DFT results

We ran DFT-r2SCAN on BaLaMnN4 (barium lanthanum manganese nitride) in P21/m and found that its hole effective mass along [101] is 1.9 m_e, its effective hole mass parallel to b is 2.0 m_e and its hole effective mass at 15° from [10−1] is 21 m_e.

When the Mn-Co-Zn compound MnCo5Zn6 in Immm is calculated with DFT-r2SCAN, the average volume of manganese atoms by Bader partitioning is 11.9 Å3, the average volume of cobalt atoms by Bader partitioning is 12.5 Å3 and the average volume of zinc atoms by Bader partitioning is 12.4 Å3.

When TiSnSe4 (titanium tin selenide) in P2/m is calculated with r2SCAN+rVV10, the reflectivity (450 nm) is 28 %, the reflectivity (550 nm) is 28 %, the reflectivity (633 nm) is 37 % and the reflectivity (650 nm) is 37 %.

When TiK2Te2S in C2/c is calculated with r2SCAN+rVV10, the energy above hull (E_hull) is 49 meV per atom, the cohesive energy per atom is 3.71 eV atom⁻¹, the ρ is 3.47 g/cm3 and the ΔHf (incl. SOC) is -1.228 eV atom⁻¹.

We ran DFT-r2SCAN on the Ba-Zn-Sn compound Ba3Zn2Sn2 in C2/m and found that its ε2 at 3 eV excluding the intraband (Drude) term is 11 and its ε2 at 5 eV excluding the intraband (Drude) term is 5.7.

When the Ta-Rh-Au compound TaRhAu2 in Pmma is calculated with DFT-r2SCAN, the 11 component of the elastic stiffness tensor in Voigt notation is 237 GPa, the 12 component of the elastic stiffness tensor in Voigt notation is 166 GPa, the 13 component of the elastic stiffness tensor in Voigt notation is 132 GPa, the 22 component of the elastic stiffness tensor in Voigt notation is 213 GPa, the 23 component of the elastic stiffness tensor in Voigt notation is 165 GPa and the 33 component of the elastic stiffness tensor in Voigt notation is 258 GPa.

We ran DFT-r2SCAN on Ti4Ni2As3 in Amm2 and found that its ratio of absorption cross-section to particle volume for a small sphere suspended in water at wavelengths of 400 to 700 nm is 15 μm²/μm³ and its ratio of absorption cross-section to particle volume for a small sphere suspended in water at wavelengths of 700 to 1350 nm is 4.8 μm²/μm³.

When K3DyOs2O9 (potassium dysprosium osmium oxide) in P-3m1 is calculated with DFT-r2SCAN, the Dy 5d partial density of states at the Fermi level per eV per Dy atom is 0.053, the Os 5d partial density of states at the Fermi level per eV per Os atom is 0.97 and the O 2p partial density of states at the Fermi level per eV per O atom is 0.21.

When rock-salt ThS is calculated with DFT-r2SCAN, the colour parameter L* is 88, the CIE a* is -6, the CIELAB yellow-blue coordinate b* is 30 and the C* value in CIELAB color space is 31.

We ran DFT-r2SCAN on NaCa2ReN4 in Pmn21 and found that its 44 component of the elastic stiffness tensor in Voigt notation is 38.3 GPa, its 55 component of the elastic stiffness tensor in Voigt notation is 48.5 GPa and its 66 component of the elastic stiffness tensor in Voigt notation is 21.2 GPa.

When Cs2LiTiSb2 in Ibam is calculated with r2SCAN+rVV10, the nearest-neighbour Ti–Sb distance is 2.76 Å, the nearest-neighbour Li–Sb distance is 2.94 Å and the nearest-neighbour Cs–Sb distance is 3.81 Å.

We ran r2SCAN+U on Sr2Ni(PO4)2 in P21/c and found that its calculated bandgap is 4.03 eV.

We ran DFT-r2SCAN on the V-Mn-Co-Ga compound VMn4Co10Ga5 in R-3m and found that its ħω_p is 2.23 eV, its root-mean-square Fermi velocity is 2.12 ×10⁵ m/s, its ρλ is 23.2 ×10⁻¹⁶ Ω m², its minimum plasma frequency is 0.33 eV, its maximum plasma frequency is 2.73 eV and its electrical resistivity times electron mean free path (ρ·λ) for transport along the best axis is 15.6 ×10⁻¹⁶ Ω m².

We ran DFT-r2SCAN on RbPmMo2O8 in P-3m1 and found that its electron effective mass m* is 1.60 m_e.

When Tl3MnNp2Te6 (thallium manganese neptunium telluride) in C2/m is calculated with r2SCAN+rVV10, the magnitude of ms(Mn) with SOC is 4.46 μB, the magnitude of ms(Np) with SOC is 3.53 μB and the net spin moment with SOC is 11.85 μB per formula unit.

When La12Co6Te (lanthanum cobalt telluride) in Im-3 is calculated with DFT-r2SCAN, the density of states at the Fermi level with spin-orbit coupling is 0.74 per eV per atom.

When the Hf-Fe-Ir-In compound HfFeIrIn in F-43m is calculated with DFT-r2SCAN, the magnitude of ms(Fe) with SOC is 2.54 μB.

We ran r2SCAN+rVV10 on Ce4UO8S2 in R-3m and found that its calculated bandgap is 0.00 eV.

We ran DFT-r2SCAN on the Ba-Cu-Al compound BaCuAl6 in P4/mmm and found that its 11 component of the elastic stiffness tensor in Voigt notation is 119 GPa, its 12 component of the elastic stiffness tensor in Voigt notation is 23.0 GPa, its 13 component of the elastic stiffness tensor in Voigt notation is 45.7 GPa, its 33 component of the elastic stiffness tensor in Voigt notation is 142 GPa, its 44 component of the elastic stiffness tensor in Voigt notation is 50.7 GPa and its 66 component of the elastic stiffness tensor in Voigt notation is 42.0 GPa.

When the Ca-Rh-In compound CaRh4In3 in P4/mmm is calculated with DFT-r2SCAN, the Vzz at the Ca nucleus is 0.21 ×10²¹ V/m², the ηQ(Ca) is 0.00, the modulus of the calcium nuclear quadrupole coupling e²Qq/h is 0.210 MHz, the highest ν_NQR(Ca) is 0.045 MHz, the Vzz at the Rh nucleus is -0.54 ×10²¹ V/m² and the ηQ(Rh) is 0.40.

We ran DFT-r2SCAN on the Sc-Zn-In compound ScZn2In in P4/mmm and found that its hyperbolic window width is 0.00 eV and its absorptive part ε2 of the interband dielectric function averaged from 800 to 2500 nm is 25.

We ran r2SCAN+rVV10 on MoWTeSe3 in P-6m2 and found that its linear pressure coefficient of Eg is 17.9 meV/GPa, its calculated band gap volume deformation potential is -0.68 eV, its calculated rate of change of the minimum vertical gap with the natural logarithm of volume is -1.87 eV and its modulus of hydrostatic compression is 38.0 GPa.

We ran r2SCAN+SOC on MgTiF6 (magnesium titanium fluoride) in Fm-3m and found that its spin-splitting parameter α of the conduction band is 0.00 eV Å.

When La2IrCu3Sn4 in P-4m2 is calculated with DFT-r2SCAN, the cell volume per atom is 21.7 Å3/atom.

We ran DFT-r2SCAN on Y8Ge5As in I-4 and found that its magnetization M is 0.03 μB per atom.

We ran r2SCAN+rVV10 on C18H14N2O2S2 in P21/c and found that its density-of-states mass of conduction electrons is 7.9 m_e, its Nc at room temperature is 5.6e+20 cm⁻³, its gap to the next-higher conduction band is 0.00 eV, its mh is 8.7 m_e, its effective hole mass for density of states calculations is 8.6 m_e and its VB effective density of states at room temperature is 6.3e+20 cm⁻³.

When AgCu2SiSe4 in I-42m is calculated with DFT-r2SCAN, the average Ag Bader charge is 0.36 e, the average Cu Bader charge is 0.48 e, the average Si Bader charge is 2.10 e and the average Se Bader charge is -0.85 e.

When TlPb2Cl5 (thallium lead chloride) in P21/c is calculated with r2SCAN+rVV10, the formation enthalpy is -1.42 eV atom⁻¹.

We ran DFT-r2SCAN on MgIn3 in P4/mmm and found that its ħω_p is 8.34 eV, its root-mean-square Fermi velocity is 12.6 ×10⁵ m/s, its ρλ is 9.42 ×10⁻¹⁶ Ω m², its minimum plasma frequency is 7.48 eV, its maximum plasma frequency is 8.73 eV and its electrical resistivity times electron mean free path (ρ·λ) for transport along the best axis is 8.84 ×10⁻¹⁶ Ω m².

We ran DFT-r2SCAN on Hf4C2BiSb in P-6m2 and found that its Bi 6p-band center vs. EF (occupied states) is -3.69 eV, its number of electrons in occupied 5s states per Sb atom is 1.5, its Sb 5s-band center vs. EF (occupied states) is -10.01 eV, its number of electrons in occupied 5p states per Sb atom is 3.5 and its Sb 5p-band center vs. EF (occupied states) is -3.49 eV.

When Mo3SeCl7 in Cm is calculated with r2SCAN+U+rVV10, the magnetization M is 0.00 μB per atom.

We ran DFT-r2SCAN on Na2RbB6O10Cl in P212121 and found that its average Rb Bader charge is 0.89 e, its average Na Bader charge is 0.90 e, its average B Bader charge is 2.43 e, its average O Bader charge is -1.64 e and its average Cl Bader charge is -0.86 e.